Calculated properties

* (001)-oriented VTaB3 surface (Cmcm), 9.1-Å-thick slab: r2SCAN work function φ 4.6 eV
* (110)-oriented IrZrScMg surface (F-43m), 4.7-Å-thick slab: HSE06 (remark: doubtful: the k-mesh, or the interpolation on it, may be too coarse) work function φ 4.0 eV
* Zn2Ag8Sc, (110) film, thickness t ≈ 8 Å (ordered-cell indices): PBEsol work function φ 4.4 eV
* PtTe (P42/mmc), (101) surface, 10.2 Å film: PBEsol work function φ 5.0 eV